| Compound | System | Method | Remark | log10 of the barrier-crossing rate in s⁻¹ per vacant site from the gas phase at 200 °C and 1 Torr | log10 of the barrier-crossing rate in s⁻¹ per vacant site from the gas phase at 300 °C and 1 Torr | log10 of the barrier-crossing rate in s⁻¹ per vacant site from the gas phase at 400 °C and 1 Torr | log_10 k(100 °C) for barrier crossing by the adsorbed reactant (k in s⁻¹) | log_10 k(200 °C) for barrier crossing by the adsorbed reactant (k in s⁻¹) | log_10 k(300 °C) for barrier crossing by the adsorbed reactant (k in s⁻¹) |
|---|---|---|---|---|---|---|---|---|---|
| α-cristobalite SiO2(101) surface with 4.9 NH2/nm² | reaction N-H* + GaMe3 → N-GaMe2* + CH4 (first ligand exchange), calculated in a cell of 1.63 square nanometers | transition-state theory on r2SCAN+rVV10 | this method missed its lab check on barriers; the surface is metastable, as it has a lower form | -2.0 | -1.6 | -1.3 | -4.2 | -0.6 | 1.7 |